DFT results

When the gas-phase reaction Pt(iPr-fmd)2 → Pt(iPr-fmd) + iPr-fmd (iPr-fmd: N,N'-diisopropylformamidinato) is calculated with PBE0-D3(BJ), the shortest Pt-N distance to the leaving ligand in the reactant is 2.038 Å, the longest Pt–N distance to the leaving group in the reactant is 2.067 Å, the total Mayer-Wiberg bond order to the leaving ligand is 0.93, the Σq_Bader over the atoms of the leaving ligand, reactant state is -0.37 e and the vertical electronic dissociation energy (unrelaxed fragments) is 516 kJ/mol.